DFT results

| Formula | Space group | System | Functional | Remark | Result |
|---|---|---|---|---|---|
| θ-alumina | C2/m | O vacancy (V_{O}), O site type: 3 × Al at mean 1.79 Å, spin polarization 0 μB at q = 0 and 1 μB at q = -1 | r2SCAN + one-dimensional multiphonon theory with HSE06 coupling | one charge would lose its carrier to a band; such values missed their lab check badly, and real capture can be far faster | direct multiphonon electron capture cross-section at 300 K, charge state 0 1.9e-19 cm² |
| aluminum nitride | - | interstitial H atom next to a Zn substitutional on Al (H_{i}–Zn_{Al}), overall spin moment 1 μB when the defect charge is -1, 0 μB when it is -2 | DD-r2SCAN + one-dimensional multiphonon theory with HSE06 coupling | one charge is never the lowest (negative U); the pair isn't bound at some charges; from an extrapolated curve; other routes probably dominate; such values missed their lab check badly, and real capture can be far faster | direct non-radiative multiphonon capture cross-section for holes at 300 K, defect initially in charge state -2 4.5e-22 cm² |
| wurtzite GaN | P63mc | Al on Ga's site next to Li on Ga's site, net spin 2 μB at charge 0 and 1 μB at charge -1 | HSE06 + one-dimensional multiphonon theory | the carrier changes its orbital on the way; from an extrapolated curve; near or past the s-wave limit, so it only shows fast capture; such values missed their lab check badly, and real capture can be far faster | direct non-radiative multiphonon capture cross-section for holes at 300 K, defect initially in charge state -1 6e-13 cm²; direct non-radiative multiphonon capture cross-section for holes at 150 K, defect initially in charge state -1 1.2e-12 cm²; direct non-radiative multiphonon capture cross-section for holes at 450 K, defect initially in charge state -1 3.9e-13 cm²; hole trapping coefficient at 300 K via direct multiphonon emission, trap charge state -1 prior to capture 6e-06 cm³/s; E_a of the hole-capture cross-section σ_p(T) around 300 K (initial charge state q = -1) -0.03 eV |
| zinc-blende GaAs | F-43m | interstitial Ta, net spin 2 μB at charge +1 and 1 μB at charge 0 | HISS + one-dimensional multiphonon theory with HSE06 coupling | other routes probably dominate; depends on where the coupling is taken; such values missed their lab check badly, and real capture can be far faster | direct multiphonon electron capture cross-section at 300 K, charge state +1 3.3e-17 cm² |
| silicon | - | Te at a substitutional site next to B at a substitutional site (Te_{Si}–B_{Si}), overall spin moment 0 μB when the defect charge is +1, 1 μB when it is 0 | r2SCAN + one-dimensional multiphonon theory with HSE06 coupling | depends on the cell's size; other routes probably dominate; such values missed their lab check badly, and real capture can be far faster | direct multiphonon electron capture cross-section at 300 K, charge state +1 2.6e-14 cm² |
| rutile TiO2 | P42/mnm | vacancy of Ti, net spin 2 μB at charge 0 and 1 μB at charge -1 | HSE06 + one-dimensional multiphonon theory | one charge is never the lowest (negative U); one vibration describes it poorly; depends on the cell's size; the host also self-traps holes; from an extrapolated curve; other routes probably dominate; such values missed their lab check badly, and real capture can be far faster | direct non-radiative multiphonon capture cross-section for holes at 300 K, defect initially in charge state -1 7.4e-15 cm²; direct non-radiative multiphonon capture cross-section for holes at 150 K, defect initially in charge state -1 1.3e-14 cm²; direct non-radiative multiphonon capture cross-section for holes at 450 K, defect initially in charge state -1 5.3e-15 cm²; hole trapping coefficient at 300 K via direct multiphonon emission, trap charge state -1 prior to capture 5.3e-08 cm³/s; E_a of the hole-capture cross-section σ_p(T) around 300 K (initial charge state q = -1) -0.02 eV |
| beta-gallium oxide | - | P substitutional on O (P_{O}), O site type: 3 × Ga at mean 1.91 Å, spin polarization 1 μB at q = 0 and 0 μB at q = -1 | DD-r2SCAN + one-dimensional multiphonon theory with HSE06 coupling | one charge is never the lowest (negative U); depends on where the coupling is taken; such values missed their lab check badly, and real capture can be far faster | direct multiphonon electron capture cross-section at 300 K, charge state 0 1e-16 cm² |